Q: What does PBEsol give for Tl2Y2S3O [Pm]?
A: The electron band mass is 0.65 m_0.

Task: estimate the r2SCAN result for hexagonal ZrSiC2 [P63mc, no. 186].
Answer: electron band mass 0.50 m_0

Task: estimate the r2SCAN result for a sheet of Cd2SSe.
Answer: electron band mass 0.45 m_0

Task: estimate the LDA result for cubic K2SnCl6 [Fm-3m, no. 225] (uniaxially strained by -1.2% along [110]).
Answer: electron band mass 0.36 m_0

Q: What does r2SCAN give for Zn4S3Se [Pm] (-0.75% uniaxial strain along [001])?
A: The electron band mass is 0.18 m_0.

Q: What does LDA give for monoclinic CdInS2Cl [P2/m, no. 10]?
A: The electron band mass is 0.18 m_0.

Task: estimate the r2SCAN+rVV10 result for tetragonal Pb2CuTeO6 [I4/m, no. 87].
Answer: electron band mass 1.45 m_0

Task: estimate the r2SCAN result for tetragonal GeSc2S2Te2 [I-4m2, no. 119] (remark: doubtful: the gap is so narrow that the bands may be inverted).
Answer: electron band mass 0.32 m_0